Computed values

With DFT-r2SCAN, we obtain for Au2InSn2 (P21/m) a width of the photon-energy range with hyperbolic dispersion of 0.00 eV and an average interband ε₂ between 800 and 2500 nm of 76. With DFT-r2SCAN, we obtain for tetragonal Ca2MgRh5B2 (P4/mbm) a width of the photon-energy range with hyperbolic dispersion of 0.00 eV and an average interband ε₂ between 800 and 2500 nm of 32. With DFT-r2SCAN, we obtain for tetragonal Li4Au2InAl (P-4m2) a width of the photon-energy range with hyperbolic dispersion of 0.00 eV and an average interband ε₂ between 800 and 2500 nm of 23. Calculations on monoclinic PdAu2Sb4 (C2/m) with DFT-r2SCAN yield a width of the photon-energy range with hyperbolic dispersion of 0.00 eV and an average interband ε₂ between 800 and 2500 nm of 55. Calculations on orthorhombic CaPd5Sb2 (Immm) with DFT-r2SCAN yield a width of the photon-energy range with hyperbolic dispersion of 0.00 eV and an average interband ε₂ between 800 and 2500 nm of 34. Calculations on orthorhombic V3W2Mo3 (Immm) with DFT-r2SCAN yield a width of the photon-energy range with hyperbolic dispersion of 0.00 eV and an average interband ε₂ between 800 and 2500 nm of 38. With DFT-r2SCAN, we obtain for tetragonal Pd2ZnIn (P4/mmm) a width of the photon-energy range with hyperbolic dispersion of 0.00 eV and an average interband ε₂ between 800 and 2500 nm of 8.5. With DFT-r2SCAN, we obtain for hexagonal Ti4ZnAlO2 (P-6m2) a width of the photon-energy range with hyperbolic dispersion of 0.00 eV and an average interband ε₂ between 800 and 2500 nm of 38. Calculations on Ti3Pd12Zn (P4/mmm) with DFT-r2SCAN yield a width of the photon-energy range with hyperbolic dispersion of 0.00 eV and an average interband ε₂ between 800 and 2500 nm of 31. With DFT-r2SCAN, we obtain for MgPt5Te (P4/mmm) a width of the photon-energy range with hyperbolic dispersion of 0.00 eV and an average interband ε₂ between 800 and 2500 nm of 64. Calculations on Ba3Sr2Pt2 (C2/m) with DFT-r2SCAN yield a width of the photon-energy range with hyperbolic dispersion of 0.00 eV and an average interband ε₂ between 800 and 2500 nm of 29. With DFT-r2SCAN, we obtain for orthorhombic BaSr2Zn4 (Immm) a width of the photon-energy range with hyperbolic dispersion of 0.00 eV and an average interband ε₂ between 800 and 2500 nm of 39. Calculations on rhombohedral Sr3Pt7Ga2 (R-3m) with DFT-r2SCAN yield a width of the photon-energy range with hyperbolic dispersion of 0.00 eV and an average interband ε₂ between 800 and 2500 nm of 44. With DFT-r2SCAN, we obtain for tetragonal HfAl8 (I4/mmm) a width of the photon-energy range with hyperbolic dispersion of 0.00 eV and an average interband ε₂ between 800 and 2500 nm of 102. Calculations on tetragonal Mg2PdSn (P4/mmm) with DFT-r2SCAN yield a width of the photon-energy range with hyperbolic dispersion of 0.00 eV and an average interband ε₂ between 800 and 2500 nm of 41. Calculations on tetragonal MgAgIn14 (P4/mmm) with DFT-r2SCAN yield a width of the photon-energy range with hyperbolic dispersion of 0.00 eV and an average interband ε₂ between 800 and 2500 nm of 88.